At the GGA-PBE level, hexagonal Li3P [P63/mmc, hexagonal] (+0.5% biaxial strain in the (11-20) plane) shows an electron effective mass of 0.30 m₀.
According to GGA-PBEsol, NaInO2 [R-3m, rhombohedral] (-0.5% uniaxial strain along [0001]) has a lowest optical-branch frequency at the BZ center (negative for an imaginary mode) of 149.1 1/cm, a lattice thermal conductivity (κ_xx + κ_yy + κ_zz)/3 at 300 K of 10.36 W/m-K, a κ_L (⊥ c, 300 K) of 13.08 W/m-K and an isotopically pure lattice thermal conductivity κ_pure at 300 K, averaged over x, y and z of 10.37 W/m-K.
According to r2SCAN meta-GGA, Ca3Pb [Pm-3m, cubic] (remark: doubtful: it includes the strain energy of another functional's geometry) has an E_f of -0.5 eV/atom.
According to GGA-PBEsol, Ti2AgAl [P3m1, trigonal] has a ⟨v_F⟩ of 2.626 10⁵ m/s, a G_VRH of 57.77 GPa, a Young's modulus (Voigt–Reuss–Hill average) of 148.8 GPa, a C11 of 190.2 GPa, a C12 of 85.67 GPa and a C13 of 64.87 GPa.
According to PET-OMat-S+D3(BJ) (machine-learned potential), Mg2PI [R-3m, rhombohedral] has a G_VRH of 29.67 GPa, a Young's modulus (Voigt–Reuss–Hill average) of 73.83 GPa, a C11 of 116.0 GPa, a C12 of 28.53 GPa, a C13 of 19.78 GPa and a C33 of 75.87 GPa.
At the DFT-LDA level, TaWMo2 [Fm-3m, cubic] (remark: doubtful: it includes the strain energy of another functional's geometry) shows an E_f of -0.1 eV/atom.
According to GGA-PBE, Ni3AgIn2 [P-6m2, hexagonal] (remark: doubtful: it includes the strain energy of another functional's geometry) has an E_f of 0.0 eV/atom.
According to GGA-PBEsol, α-B (-3% biaxial strain in the (0001) plane) (remark: doubtful) has an electron effective mass of 1.02 m₀. In experiments on unstrained B (β-rhombohedral, R-3m), the electron mass is 4.5 m_e.